Simulation summary

compound & space group & functional & result \\
\hline
FeSn2(CN)6 & P-3 & r²SCAN+rVV10 & elastic constant (C15) -1.4 GPa \\
orthorhombic Ag6 Mg1 Sc5 & Immm & r2SCAN & elastic constant (C11) 138 GPa; elastic constant (C12) 72.1 GPa; elastic constant (C13) 42.4 GPa; elastic constant (C22) 105 GPa; elastic constant (C23) 71.4 GPa; elastic constant (C33) 140 GPa \\
LaZn10Al2 & Fmmm & r2SCAN & elastic constant (C11) 129 GPa; elastic constant (C12) 59.6 GPa; elastic constant (C13) 54.5 GPa; elastic constant (C22) 151 GPa; elastic constant (C23) 63.5 GPa; elastic constant (C33) 147 GPa \\
Mg2NiNb2O8 & C2/c & r²SCAN+U & elastic constant (C44) 83.0 GPa; elastic constant (C55) 64.1 GPa; elastic constant (C66) 61.4 GPa; elastic constant (C15) -13.8 GPa; elastic constant (C25) -5.3 GPa; elastic constant (C35) -27.7 GPa \\